Computed values

Compound  Symmetry  System  Theory  Result
rhombohedral La3ZnN  R-3c, no. 167  boron replacing nitrogen (BN), sublattice concentration 1/6  DFT (PBEsol)  DOS within ~0.4 eV of E_F 0.821 states/eV per atom
hexagonal Zr3CN2  P-6m2, no. 187  neutral interstitial carbon (C_i), cell size N_atoms = 36  DFT (LDA)  DOS within ~0.4 eV of E_F 0.277 states/eV per atom
orthorhombic CrIr2Rh  Amm2, no. 38  neutral chromium vacancy defect (VCr) (site 1 of 2), cell size N_atoms = 32  r2SCAN+rVV10  DOS within ~0.4 eV of E_F 0.913 states/eV per atom; spin polarization ratio near the Fermi energy 29.94 %; total spin magnetic moment of the cell 8.067 μ_B; highest spin moment of any atom 2.441 μ_B
monoclinic In3GaSb4  C2, no. 5  -  mBEEF  DOS within ~0.4 eV of E_F 0.424 states/eV per atom